{"formula": "tetragonal ordered Sr0.8Ca0.2O (001)", "sg": "I4/m, tetragonal", "case": "d_slab = 10.1 Å", "xc": "LDA", "ionization energy [eV]": 4.02}